α-Ti, -2.4% (0001) biaxial strain, out-of-plane dimension fixed / r2SCAN / density of states within about 0.2 eV of the Fermi level: 0.864 states/eV per atom / mean Fermi velocity: 3.197 10⁵ m/s / energy relative to the unstrained cell: 18.13 meV/atom / mean in-plane stress, positive in tension: -7.367 GPa